Formula	Symmetry	Functional	Result	experiment
Ba3MoNb2O9	No. 164	r2SCAN+U	magnetic moment at the Nb site -0.17 Bohr magnetons; magnetic moment at the Mo site 1.58 Bohr magnetons	-
manganese ditelluride	No. 166	r2SCAN+rVV10	magnetic moment at the Mn site 3.62 Bohr magnetons; magnetic moment at the Te site -0.20 Bohr magnetons	MnTe2 (pyrite, Pa-3): ordered moment = 5 μB (for Mn)
CCl2EuN2Sr	No. 8	r2SCAN	magnetic moment at the Eu site 6.78 Bohr magnetons	-
Fe2Hf3In3	No. 189	r2SCAN	magnetic moment at the Hf site -0.29 Bohr magnetons; magnetic moment at the Fe site 2.08 Bohr magnetons	-
Cs4O12Pu3Sr	No. 229	r2SCAN	magnetic moment at the Pu site 1.99 Bohr magnetons	-
Cl6KMnNa2	No. 1	r2SCAN+U+rVV10	magnetic moment at the Mn site 3.80 Bohr magnetons	-
C2FeMnSc	No. 119	r2SCAN	magnetic moment at the Sc site -0.04 Bohr magnetons; magnetic moment at the Mn site 1.81 Bohr magnetons; magnetic moment at the Fe site 0.90 Bohr magnetons; magnetic moment at the C site -0.11 Bohr magnetons	-
CsEu2F8	No. 65	r2SCAN	magnetic moment at the Eu site 5.73 Bohr magnetons	-
C6H14Cl2CuN6O4	No. 14	r2SCAN+rVV10	magnetic moment at the Cu site 0.61 Bohr magnetons; magnetic moment at the Cl site 0.08 Bohr magnetons	-
Fe4NbV	No. 216	r2SCAN	magnetic moment at the Nb site -0.74 Bohr magnetons; magnetic moment at the V site -2.05 Bohr magnetons; magnetic moment at the Fe site 2.28 Bohr magnetons	-
CeAc(BO3)2	C2/c	r2SCAN+U	magnetic moment at the Ce site 0.94 Bohr magnetons	-
SrCrAsO6	P312	r2SCAN+U	magnetic moment at the Cr site 1.01 Bohr magnetons; magnetic moment at the O site -0.04 Bohr magnetons	-